First-principles data

According to r2SCAN+U, ludwigite-type Ni2AlO2(BO3) has a ⟨V_Bader⟩(Ni) of 8.5 Å^3, a ⟨V_Bader⟩(Al) of 3.3 Å^3, a ⟨V_Bader⟩(B) of 1.5 Å^3 and a ⟨V_Bader⟩(O) of 11.7 Å^3.